Simulation summary

Q: What does HSE06 hybrid DFT give for B replacing Mg complexed with Sc replacing Mg in rock-salt magnesium monoxide (charge +1, spin 1/2, about Cs symmetry, nucleus: Mg with 6 O at 2.04 to 2.12 Å and 1 B at 2.53 Å, 2.53 Å from the atom with the most spin) (remark: the isotropic part lacks core polarization)?
A: The isotropic ²⁵Mg hyperfine coupling a is -3.64 MHz and the axial ²⁵Mg hyperfine coupling b (A∥ = a + 2b) is -0.15 MHz.